Simulation summary

Compound & System & Method & Remark & Quadrupole coupling C_Q of ¹⁷O [MHz] \\
\hline
underdense amorphous InGaZnO4 of density 5.53 g/cm³ & O atom (bonded to 2 In and 1 Ga at 1.82 to 2.18 Å), pristine, quenched model 4 & r²SCAN with semicore states & such values missed their lab check; a learned potential made the glass & 3.98 \\